Simulation summary

formula, system, functional, remark, transition level above valence band of amorphous In2O3 (+3/+1) [eV], transition level above valence band of amorphous In2O3 (+1/-1) [eV]
O vacancy with added N near the amorphous HfO2/amorphous In2O3 interface, 5.4 Å into the amorphous HfO2 from interface 1, TASK, one site in one model; includes a wider rearrangement of the stack; the same calculation in HSE06 missed its lab check, 1.01, 1.17